DFT results

zinc-blende CdTe [F-43m] / HSE06@PBE / calculated smallest direct gap: 1.431 eV [measured: band gap = 1.44 eV (β, 300 K)]
rock-salt RbI [Fm-3m], at 4 GPa / HSE06 / calculated smallest direct gap: 5.577 eV [measured: RbI (rocksalt, Fm-3m) at ambient pressure: band gap = 6.1 eV]